compound  symmetry  functional  elastic constant (C44) [GPa]  elastic constant (C55) [GPa]  elastic constant (C66) [GPa]  elastic constant (C15) [GPa]  elastic constant (C25) [GPa]  elastic constant (C35) [GPa]
monoclinic HfZrNiSi2  C2/m  r2SCAN  117  97.8  108  -15.6  14.2  9.1